rutile vanadium dioxide(100) [P42/mnm], 4.5 Å slab by PBE → electronic density of states near the Fermi level (within about 0.2 eV) 0.379 states/eV per atom, DOS spin polarization near EF 99.82 %, maximum spin magnetic moment on a single atom 1.028 μ_B
CoCuAl2 [P4/mmm] by r2SCAN → electronic density of states near the Fermi level (within about 0.2 eV) 0.276 states/eV per atom, average Fermi velocity 7.493 10⁵ m/s, DOS spin polarization near EF 3.71 %, maximum spin magnetic moment on a single atom 0.766 μ_B
AgCu [C2/m] by PBEsol → electronic density of states near the Fermi level (within about 0.2 eV) 0.294 states/eV per atom, average Fermi velocity 9.924 10⁵ m/s
TiTaSiGe(100) [Pmn21], 5.2 Å slab by revPBE → electronic density of states near the Fermi level (within about 0.2 eV) 0.901 states/eV per atom
Mo2Co(101) [I4/mcm], 3.7 Å slab by PBE → electronic density of states near the Fermi level (within about 0.2 eV) 1.538 states/eV per atom
WMoGe2, (10-10)-cut slab, approximately 8 Å thick by PBE → electronic density of states near the Fermi level (within about 0.2 eV) 0.714 states/eV per atom
CoAuAgGa [P4mm], (110) surface, 6.1 Å film by vdW-DF-C09 → electronic density of states near the Fermi level (within about 0.2 eV) 0.709 states/eV per atom
CaCuP [P63/mmc] by r2SCAN (remark: doubtful) → electronic density of states near the Fermi level (within about 0.2 eV) 0.049 states/eV per atom